Simulation summary

Within binary-encounter-Bethe (BEB) theory on Hartree-Fock orbitals with an ωB97M-V threshold, gaseous Mg(NH2)(NEtMe) (name: amido(ethylmethylamido)magnesium) (remark: not checked against measurements) is found to have a total cross section for ionization by electron impact at 50 eV of 15.4 Å², a total cross section for ionization by electron impact at 70 eV of 16.1 Å², a total cross section for ionization by electron impact at 100 eV of 15.6 Å², a total cross section for ionization by electron impact at 200 eV of 12.2 Å², a total cross section for ionization by electron impact at 500 eV of 7.12 Å² and a total cross section for ionization by electron impact at 1000 eV of 4.29 Å².